First-principles data

HSE gives a neutral Se interstitial in Y4TeSe2 (R-3m) (28-atom cell) an electronic density of states near the Fermi level (within about 0.4 eV) of 0.386 states/eV per atom. PBEsol+DMFT predicts that Ga2Ti6Se (Fm-3m) has a highest long-lived on-site d-electron moment in the paramagnetic (PM) phase of 0.105 Bohr magnetons and a largest unscreened (instantaneous) d-shell local moment of 1.646 Bohr magnetons. LDA predicts that a Pd-on-Zn substitution in kesterite-type CZTS (1 in 4) (remark: doubtful: the moment doesn't fit the electron count, so bands are partly filled on this k-mesh) has a M_tot per cell of 0.517 Bohr magnetons and a largest single-site spin moment (m_max) of 0.139 Bohr magnetons. GGA-PBEsol gives Ca2PdAl3 (R-3m) an electronic density of states near the Fermi level (within about 0.4 eV) of 0.488 states/eV per atom. r²SCAN gives a Cd-on-Cu substitution in C16 CuAl2 (6.25% Cd) an electronic density of states near the Fermi level (within about 0.4 eV) of 0.323 states/eV per atom. PET-OMat-S (machine-learned potential) gives a neutral Al-on-Sb antisite defect (site 4 of 4) in ordered Ga0.25Al0.75Sb (P3m1) (32-atom cell, from the pure elements) a defect formation enthalpy ΔHf of 2.1 eV. r²SCAN predicts that ScLa2Mg5(100) (I4/mmm) (12.5 Å film) (remark: doubtful: the cell's symmetry or starting geometry may have kept it from a lower structure) has a slab thickness between the outermost nuclei of 10.25 Å. HSE gives the (110) surface of TiAu2Al (Fm-3m) (6.8 Å film) an electronic density of states near the Fermi level (within about 0.2 eV) of 0.688 states/eV per atom. MACE-MPA-0 (machine-learned potential) gives Zn substituting for Ge in α-GeTe (R3m) (1 in 16) an energy of substitution of -0.2 eV. GGA-PBEsol predicts that Co5Zr4Sc(110) (P4/mmm) (8.9 Å film) has a total magnetic moment per atom of 0.0 μB/atom. GGA-PBEsol predicts that a Cd-on-In substitution in InMgSr3 (C2/c) (1 in 6) has an electronic density of states near the Fermi level (within about 0.4 eV) of 0.772 states/eV per atom. HLE17 gives Ir3Nb (Pm-3m) an electronic density of states near the Fermi level (within about 0.4 eV) of 0.531 states/eV per atom. r²SCAN50 predicts that Ba2CPNBr2 (Cm) has an average volume per atom of 30 Å^3/atom. HSE predicts that In2GaAs3 (Pm) has a theoretical largest spacing between adjacent energy levels near the Fermi level of 0.547 eV and a theoretical energy gap between occupied and unoccupied states of 0.547 eV. SG4 gives Sc3GeS2 (P-3m1) an electronic density of states near the Fermi level (within about 0.2 eV) of 0.403 states/eV per atom. HSE gives the (001) surface of Mg2CuAs2O8 (P-1) (18.6 Å film) a theoretical VBM–CBM gap of 4.1 eV. LDA predicts that Sr3Zn2Sn4 (C2/m) has an electronic density of states near the Fermi level (within about 0.2 eV) of 0.252 states/eV per atom. MVS gives VTiO4 (C2/m) (remark: doubtful) a me* of 3.69 m₀. r²SCAN gives a neutral C vacancy defect (site 2 of 3) in SnSi5C6 (P-4m2) (48-atom cell, from the pure elements) a defect formation enthalpy ΔHf of 4.7 eV. vdW-DF3-opt1 predicts that Sn2NiPd(10-10) (P-3m1) (13.9 Å film) has a work function of 4.4 eV. OFR2 gives a neutral C vacancy defect (site 2 of 5) in Mo2TiSi2C5 (P3m1) (40-atom cell) an electronic density of states near the Fermi level (within about 0.4 eV) of 0.481 states/eV per atom. r²SCAN predicts that Sc3Ru2Ir (P4/mmm) has an electronic density of states near the Fermi level (within about 0.2 eV) of 0.541 states/eV per atom. GGA-PBEsol predicts that ordered Hf1.5Zr0.5BiAs(11-20) (P3m1) (7.8 Å film) has a surface energy σ of 1.5 J m⁻². r²SCAN+SOC gives a neutral C vacancy defect (site 2 of 3) in NbTa5C6 (P-3m1) (48-atom cell) an electronic density of states near the Fermi level (within about 0.4 eV) of 0.320 states/eV per atom.